Task: estimate the r²SCAN result for SrYNi₂P₂ (P6₃/mmc, no. 194).
Answer: absorption cross section per unit volume of a small sphere in water from 400 to 700 nm 27 μm²/μm³ and absorption cross section per unit volume of a small sphere in water from 700 to 1350 nm 7.7 μm²/μm³

Task: estimate the r²SCAN result for Sr₂Ag₃ZnAl₄ (P4̄m2, no. 115).
Answer: absorption cross section per unit volume of a small sphere in water from 400 to 700 nm 27 μm²/μm³ and absorption cross section per unit volume of a small sphere in water from 700 to 1350 nm 4.9 μm²/μm³

Q: What does r²SCAN give for Ta₈VGa₂ (C2/m, no. 12)?
A: The absorption cross section per unit volume of a small sphere in water from 400 to 700 nm is 12 μm²/μm³ and the absorption cross section per unit volume of a small sphere in water from 700 to 1350 nm is 4.1 μm²/μm³.

Q: What does r²SCAN give for CrIr (Cmmm, no. 65)?
A: The absorption cross section per unit volume of a small sphere in water from 400 to 700 nm is 6.4 μm²/μm³ and the absorption cross section per unit volume of a small sphere in water from 700 to 1350 nm is 3.0 μm²/μm³.

Q: What does r²SCAN give for Hf₃Ir₂Sn₃ (P6̄2m, no. 189)?
A: The absorption cross section per unit volume of a small sphere in water from 400 to 700 nm is 12 μm²/μm³ and the absorption cross section per unit volume of a small sphere in water from 700 to 1350 nm is 4.2 μm²/μm³.

Task: estimate the r²SCAN result for Mg₁₇Ga₁₂ (I4̄3m, no. 217).
Answer: absorption cross section per unit volume of a small sphere in water from 400 to 700 nm 5.7 μm²/μm³ and absorption cross section per unit volume of a small sphere in water from 700 to 1350 nm 1.7 μm²/μm³

Q: What does r²SCAN give for PtCuAu2 (P4mm)?
A: The absorption cross section per unit volume of a small sphere in water from 400 to 700 nm is 21 μm²/μm³ and the absorption cross section per unit volume of a small sphere in water from 700 to 1350 nm is 4.1 μm²/μm³.

Task: estimate the r²SCAN result for Sr₃Ga₂Ge₂ (C2/m, no. 12).
Answer: absorption cross section per unit volume of a small sphere in water from 400 to 700 nm 15 μm²/μm³ and absorption cross section per unit volume of a small sphere in water from 700 to 1350 nm 6.4 μm²/μm³

Q: What does r²SCAN give for Ca₂Ir₂B (Immm, no. 71)?
A: The absorption cross section per unit volume of a small sphere in water from 400 to 700 nm is 12 μm²/μm³ and the absorption cross section per unit volume of a small sphere in water from 700 to 1350 nm is 5.7 μm²/μm³.

Task: estimate the r²SCAN+rVV10 result for Sr3Pd4Sb4 (Pmmm).
Answer: absorption cross section per unit volume of a small sphere in water from 400 to 700 nm 18 μm²/μm³ and absorption cross section per unit volume of a small sphere in water from 700 to 1350 nm 10 μm²/μm³

Task: estimate the r²SCAN result for Ti2TeS2 (P21/m).
Answer: absorption cross section per unit volume of a small sphere in water from 400 to 700 nm 16 μm²/μm³ and absorption cross section per unit volume of a small sphere in water from 700 to 1350 nm 7.3 μm²/μm³

Q: What does r²SCAN give for Hf₄Ir₅Zn (P4/mmm, no. 123)?
A: The absorption cross section per unit volume of a small sphere in water from 400 to 700 nm is 14 μm²/μm³ and the absorption cross section per unit volume of a small sphere in water from 700 to 1350 nm is 6.1 μm²/μm³.